Simulation summary

At the r2SCAN ΔSCF on r2SCAN+rVV10 geometries level, a surface Si atom (bonded to 3 O, and to Cl of the adsorbate; 1.5 Å below the adsorbate-free surface's top heavy atom) beside reacted Si2Cl6 (split into Cl5Si2 (on O) and Cl (on Si)) on dehydrated amorphous SiO2 with strained, exposed Si sites and 1.4 free OH/nm² (adsorbed at a surface density of 0.69 × 10¹⁴ per cm²) (remark: its lab check passed, but had no case like this; one small patch, and a learned potential made the glass; the surface is metastable, as it has a lower form; other products may be lower) shows a Si 2p3/2 binding energy (referenced to the vacuum level of the adsorbate-free surface, calibrated to one measured line) of 109.07 eV, a Si 2p3/2 binding energy shift relative to the substrate peak of 0.26 eV, an initial-state part of BE(Si 2p3/2) − BE(substrate Si 2p3/2) of 0.41 eV and a final-state component of the Si 2p3/2 CLS (referenced to the substrate line) of -0.15 eV.
At the PBE0-D3(BJ) level, the gas-phase reaction ZnMe(NiPr2) → ZnHMe + iPrN=CMe2 (remark: not checked against measurements) shows a reaction enthalpy ΔH_r at T = 298 K of 97.3 kJ mol⁻¹ and a ΔS of reaction at T = 298 K and p = 1 bar of 161 J/(mol K).
According to optB88-vdW//rev-vdW-DF2, BH2 adsorbed on Mo(110) precovered with 10.7 O per nm² (1.12 nm² cell) (remark: the same calculation in rev-vdW-DF2 missed its lab check on clean surfaces; the layer rearranges into a higher form than its reference, and a lower one may exist; the layer has a lower arrangement that the search missed) has a formation energy w.r.t. BH3(g) + H2(g) of -1.71 eV and a ΔE_ads relative to the clean surface (positive = weaker adsorption) of 0.60 eV.
According to r2SCAN+rVV10, free-standing GaS monolayer with Al at the Ga site (remark: the carrier is lower when delocalised; such values missed their lab check) has a (2+/+) double donor level above the valence band of -1.10 eV, a (2+/+) double donor level below the conduction band of 3.91 eV and a charge-state transition energy E(+2/+1) on the absolute vacuum scale of -7.60 eV.
At the rev-vdW-DF2 level, gaseous Al(tmeda)H3 in the saturated vapor over solid Al(tmeda)H3 (P21/c chain phase, primitive cell of 4 formula units) (remark: this method missed its lab check on differences between like compounds; melting and decomposition are ignored; this method overstates metal-organics' vapor pressures, on average over tenfold; this functional's sublimation energies depend on the pseudopotentials) shows a mol. frac. at temp. where VP is 1 Torr of 1.
At the a collision-limit estimate on PBE0-D3(BJ) level, the gas-phase reaction SF3 → SF2 + F (remark: not checked against measurements) shows an upper limit of log10 k∞ (k∞ in s⁻¹) at 200 °C of -11.7, an upper limit of log10 k∞ (k∞ in s⁻¹) at 300 °C of -6.9 and an upper limit of log10 k∞ (k∞ in s⁻¹) at 400 °C of -3.5.
At the r2SCAN+rVV10 level, a 4-atom Mo cluster on β-Si3N4(10-10) with 4.5 NH2 and 4.5 NH per nm² (remark: this method missed its lab check; reactions weren't searched for, so a lower one may exist) shows an energy of the surface-bond-breaking configuration relative to the lowest-energy intact configuration of -0.53 eV.
At the PBE0-D3(BJ) level, gaseous Ti(NMe2)3(OSiMe3) shows an electric dipole moment of 0.67 D, an energy of the highest-lying occupied molecular orbital of -6.02 eV, a computed HOMO-LUMO separation of 5.62 eV, a zero-point vibrational energy (ZPVE) of 945.2 kJ mol⁻¹, a standard-state entropy at 298 K of 704 J/(mol K) and a harmonic frequency of the strongest IR band of 983 1/cm.
At the rev-vdW-DF2//r2SCAN+rVV10 level, the reaction O-H* + Hf(MeCp)2Me(OMe) → O-Hf(MeCp)2Me* + MeOH (Hf(MeCp)2Me(OMe) = methoxo(methyl)bis(methylcyclopentadienyl)hafnium) on amorphous Ta2O5 surface with an OH density of 4.7 nm⁻² (simulation cell cross-section 1.27 nm²) (remark: r2SCAN+rVV10 missed its lab check on barriers; one patch of a glass that a learned potential made; the adsorbed molecule has a nearly broken bond; the slab has a lower form) shows an activation barrier from the adsorbed state of 0.69 eV.
According to r2SCAN+rVV10, a freestanding (110)-oriented tetragonal ZrO2 (P42/nmc) thin film with a thickness of 6 cation layers (pristine surface, indexed using lattice parameters 3.6, 3.6 and 5.2 Å) (remark: not checked against measurements; it may have no barrier to the lower form; only metastable) has a mean metal–ligand bond distance ⟨d⟩ in metal layer 1 numbered from the surface and averaged over the two faces of 2.086 angstrom, a mean metal–ligand bond distance ⟨d⟩ in metal layer 2 numbered from the surface and averaged over the two faces of 2.153 angstrom and a mean metal–ligand bond distance ⟨d⟩ in metal layer 3 numbered from the surface and averaged over the two faces of 2.155 angstrom.
According to r²SCAN, wurtzite ZnO ((0001) film at +3% biaxial strain) (remark: not checked against measurements) has a c-axis longitudinal acoustic velocity with piezoelectric stiffening of 5.89 km s⁻¹.
According to rev-vdW-DF2, the reaction Al(Me-amd)(CH3)* → Al(Me-amd)* + CH3* on Ru(10-15) (Me-amd: N,N'-dimethylacetamidinate) (remark: this method puts whole depositions too far uphill) has a reaction energy with each species adsorbed separately of -0.48 eV.
According to r2SCAN+rVV10, a 3-atom Ir cluster on monolayer 1T-SnS2 (lowest form found, including any reaction with the surface) (remark: this method missed its lab check; it reacts with the surface, and a lower structure may well be missing; the program warned about an electronic state) has a per-atom dissociation energy of the supported cluster into isolated adatoms of 0.89 eV, an excess energy per atom relative to the bulk metal of 1.01 eV and an E_b/n relative to isolated gas-phase atoms (positive = bound) of 6.56 eV.
According to transition-state theory on r2SCAN+rVV10, tricarbonyl(2,3-dimethylbutadiene)ruthenium adsorbed on a full inhibitor layer of pyridine (bound by pyridine → C5H4N* + ½ H2; 4.7 per nm²) on bare Cu(111) slab (1.48 nm² surface unit cell, gas-phase pressure of 10 Pa) (remark: not checked against measurements; with estimated vibrations) has a log10 of the equilibrium fractional coverage by the intact molecule at 250 °C, ignoring reactions of -10.4.
According to B2GP-PLYP-D3(BJ)//ωB97X-D3(BJ), the gas-phase dissociative ionization e⁻ + SiH3(tBu) → SiH2(tBu)⁺ + H + 2 e⁻ (remark: not checked against measurements) has a thermodynamic threshold (T = 0 K) of 10.70 eV.
According to r2SCAN+rVV10, the reaction Si-O + NH3 → Si-NH2 + H-O of one molecule with one Si-O bond in amorphous carbon-doped silicon oxide (SiCOH) with a methyl/Si molar ratio of one third (represented by Si30C10O55H30) (a single typical 1.62 Å bond between the attacked Si (bound to 4 O) and the leaving O (bound to 2 Si, bond angle 137°)) (remark: not checked against measurements; the glass is a bond-switching model) has an initial-state energy (molecule next to the bond) referenced to the free gas and the bare glass of -0.31 eV.